First-principles data

orthorhombic ordered W0.5Mo0.5O3 (Cmm2) (started as Cmm2 (form 2)) was studied in GGA-PBE (remark: doubtful: a label or description may not fit the structure that was computed), where its formation enthalpy equals -2.1 eV per atom.
Within GGA-PBEsol, rhombohedral InNiAg2Au (R3m) is found to have a formation enthalpy of 0.1 eV per atom.
Within revPBE, hexagonal InCaAs (P-62m) (remark: doubtful: it includes the strain energy of another functional's geometry) is found to have a formation enthalpy of -0.6 eV per atom.
Within DFT-LDA, hexagonal CdGeSe2 (P-6m2) (remark: doubtful: it includes the strain energy of another functional's geometry) is found to have a formation enthalpy of -0.1 eV per atom.
Within DFT-LDA, rhombohedral ScSbSe2Te (R3m) is found to have a formation enthalpy of -0.9 eV per atom.
HfO2 (P6222) was studied in SCAN (remark: doubtful: it includes the strain energy of another functional's geometry), where its formation enthalpy equals -3.5 eV per atom. When HfO2 (monoclinic, P21/c) is measured, the formation enthalpy is -1144.7 kJ/mol (298 K).
Within r²SCAN, orthorhombic WAsBi (Pmn2_1) (remark: doubtful: it includes the strain energy of another functional's geometry) is found to have a formation enthalpy of 0.4 eV per atom.
Within PET-OMat-S (machine-learned potential), tetragonal ordered Ge0.9Si0.1 (I-4m2) is found to have a formation enthalpy of 0.0 eV per atom.
Y4AsPSe3 (P-6m2) was studied in revTPSS (remark: doubtful: it includes the strain energy of another functional's geometry), where its formation enthalpy equals -1.5 eV per atom.
As3InS3Se3 (R3m) was studied in DFT-LDA, where its formation enthalpy equals -0.3 eV per atom.
hexagonal Mn2SbPb (P-6m2) was studied in GGA-PBE, where its formation enthalpy equals 0.2 eV per atom.
Within GGA-PBE, a 2D sheet of Ga3In3S2Se4 (remark: doubtful: it includes the strain energy of another functional's geometry) is found to have a formation enthalpy of -0.6 eV per atom.